HSE06 predicts that a (110) film of TaNiGa (about 12 Å thick) has a calculated band-gap energy of 0.0 eV.
HSE06 gives the (10-10) surface of HfAuAl [P-62m] (11.7 Å film) a calculated band-gap energy of 0.0 eV.
sX-LDA predicts that a (112̄0)-oriented surface of C₃Ca₃Se [P6̄m2, #187] (10.1 Å thick layer) has a calculated band-gap energy of 0.7 eV.
HSE06 gives the (110) surface of RuPdP [F-43m] (9.8 Å film) a calculated band-gap energy of 0.0 eV.
PBEsol gives a (112̄0)-oriented surface of Cu₂InLaO₄ [P3̄m1, #164] (7.2 Å thick layer) a calculated band-gap energy of 0.7 eV.
HSE06 predicts that Cd₃Se₂Te₃Zn₂ [R3m, #160] has a calculated band-gap energy of 1.2 eV.
HSE06 predicts that InB2As3 [Imm2] has a calculated band-gap energy of 0.7 eV.
PBEsol predicts that a (010)-oriented surface of BrCaI₂K [P2₁/m, #11] (9.1 Å thick layer) has a calculated band-gap energy of 3.8 eV.